Ti₃Sn (Cmcm)
functional: r²SCAN
nearest-neighbour spacing d(Ti–Ti): 2.79 angstrom
shortest Ti–Sn bond length: 2.87 angstrom

triclinic CaSi₂O₅, F-on-O substitution, Wyckoff site 2i, x = 0.07, y = 0.2, z = 0.39
functional: HSE06
(1+/1-) charge transition level above the VBM: 5.20 eV
(1+/1-) charge transition level below the CBM: 1.74 eV

Bi3In5S12 (C2/m), Sn on In's site, site 4i at 0.4 0 0.01
functional: r2SCAN with HSE06 band edges
number of unpaired electrons in the +1 charge state: 0.00
number of unpaired electrons in the 0 charge state: 1
number of unpaired electrons in the -1 charge state: 0.00

ZB indium(III) phosphide, Zn-on-In substitution complexed with a Si-on-In substitution
functional: HSE06
remark: shallow levels aren't counted
q (only stable state): 0 e

BiScS₃ (P2₁/m), (102̄) face, outermost layer S (out of ScS), subsurface BiS, Sc (out of ScS) and S
functional: r2SCAN+rVV10
tensile surface stress τ averaged over in-plane directions: 0.4 N/m

CoTeCl (C2/m)
functional: r2SCAN+rVV10
heat of formation: -0.51 eV atom⁻¹

Ba3SrS4 (P4/mmm), (111) surface, ending in half a plane of BaS over BaS and SrS, from the bulk band edges
functional: r2SCAN+rVV10
ionization potential (IP): 4.61 eV

CaMn2Bi2 (P21/m), (10-1) surface, ending in Bi over Mn, from the bulk band edges
functional: HSE06
electron affinity: 3.46 eV

SrPt₂S₄ (P2₁/m), (010) face, outermost layer a half-occupied layer of PtS₂, subsurface SrPtS₂, PtS₂ and SrPtS₂, from the bulk band edges
functional: HSE06
ionization potential (IP): 6.32 eV

Mg3BiN (Pm-3m), N on Bi's site
functional: HSE06
(2+/0) charge transition level above the VBM: 0.24 eV
(2+/0) charge transition level below the CBM: 1.02 eV

zinc blende SiGe, H interstitial complexed with a C-on-Si substitution, modeled as an ordered alloy
functional: r²SCAN
remark: C_Si–H_i(+1) can rearrange into a lower defect; C_Si–H_i can rearrange into a lower defect; C_Si(0) can rearrange into a lower defect
E_bind (C_Si (q = 0) + Hᵢ (q = +1) -> (C_Si–Hᵢ) (q = +1), positive means attraction): 0.86 eV

GaSb, C migration by the interstitial mechanism, zinc-blende, charge 0
functional: RPA+ on r2SCAN's orbitals
remark: r2SCAN's gap at that k-point is only 0.40 eV in one structure, and the RPA is unsure at small gaps
3D migration barrier: 0.39 eV

AgSnO(PO₄) (C2/c)
functional: r2SCAN with HSE06 band edges
remark: only lower bounds
p-type pinning level above the valence band edge: -0.06 eV
n-type Fermi-level limit below the conduction band edge: 1.32 eV

wurtzite BeO (P63mc), interstitial Be
functional: DD-RSH-CAM
remark: further charges may be stable
free-to-bound emission linewidth at 300 K (hole capture in charge state +1): 1.20 eV

trigonal potassium fluorogermanate
functional: r2SCAN with HSE06 band edges
remark: only lower bounds
n-type Fermi-level limit below the conduction band edge: 1.51 eV

NbV₀.₂₅P₀.₇₅O₅ (Pnma), random-alloy phase
functional: r²SCAN
enthalpy of mixing: 4.2 meV/atom
interaction parameter Ω: 0.157 eV per shared site
crystal density: 3.38 g cm⁻³
relative volume deviation from Vegard's law: -2.8 %

Sr3Mg2Cu2As4 (P-3m1), Al on Mg's site
functional: HSE06
(1+/0) charge transition level above the VBM: 0.96 eV
(1+/0) charge transition level below the CBM: 0.04 eV

PbSb2O6-type calcium metaantimonate (P3̄1m), H interstitial
functional: r2SCAN with HSE06 band edges
remark: further charges may be stable
number of unpaired electrons in the +1 charge state: 0.00
number of unpaired electrons in the 0 charge state: 1

Y2B5 (P21/c), (001) surface, ending in B over Y
functional: r²SCAN
electron work function: 3.57 eV

Sn₂MoO₆ (P4₂/mnm)
functional: r2SCAN+U
energy above the ground-state hull: 17 meV/atom
crystal density: 6.63 g cm⁻³
ΔEf with SOC: -1.974 eV atom⁻¹

Sr₂MgRhO₆ (I4/m), (001) face, outermost layer Sr₂O₂, subsurface MgRhO₄, from the bulk band edges
functional: HSE06
electron affinity: 4.29 eV

HfO2 (Pca21), interstitial N
functional: r2SCAN with HSE06 band edges
remark: further charges may be stable
(0/1-) charge transition level above the VBM: 2.78 eV
(0/1-) charge transition level below the CBM: 3.31 eV
(1-/3-) charge transition level above the VBM: 3.57 eV
(1-/3-) charge transition level below the CBM: 2.52 eV

rhombohedral AgBiSe2 (R-3m), (0001) surface, ending in half a plane of Ag over Se
functional: r²SCAN
tensile surface stress τ averaged over in-plane directions: -0.6 N/m

PbAc₂Br₈ (C2/m)
functional: HSE06
calculated monolayer band gap: 4.18 eV